Pb₄Se₇Sn₃ (space group R3̄m) (R3̄m site ordering, fraction of unlike pairs = 29%) was studied in MACE-MPA-0 (machine-learned potential), where its energy relative to the R-3m order with 43% unlike pairs equals 0.110 meV/atom.